Simulation summary

At the DFT (PBEsol) level, SrCaPtAl (R3m) shows a cell volume per atom of 30.6 Å³ per atom.

At the r2SCAN+D3(BJ)-ATM level, MgZrO3 (R-3) shows a cell volume per atom of 11.5 Å³ per atom.

According to r2SCAN+rVV10, K2NiF6 (Fm-3m) has a cell volume per atom of 13.9 Å³ per atom.

At the HSE06 hybrid DFT level, Fr2Na3Br5 (C2/m) shows a cell volume per atom of 36.9 Å³ per atom.

At the DFT (PBEsol) level, Cs2AgBiI2Br4 (I4/mmm) shows a cell volume per atom of 37.5 Å³ per atom.

According to rMS-RPBEl, TiP4 (Cmmm) has a cell volume per atom of 16.3 Å³ per atom.

At the r2SCAN meta-GGA level, Zr5Te3S (Cm) shows a cell volume per atom of 24.1 Å³ per atom.

According to CHGNet 0.3.0 (machine-learned potential), WCo (R-3m) has a cell volume per atom of 13.7 Å³ per atom.

At the DFT (PBEsol) level, UCuGe (P-6m2) shows a cell volume per atom of 18.3 Å³ per atom.

At the HSE06 hybrid DFT level, LaYO3 (P-6m2) shows a cell volume per atom of 20.5 Å³ per atom.

According to PET-OMAD-S+D3(BJ) (machine-learned potential), CdZn2Se3 (P2_1/m) has a cell volume per atom of 20.8 Å³ per atom.

According to DFT (PBEsol), CaNbRh2 (P4/mmm) has a cell volume per atom of 17.8 Å³ per atom.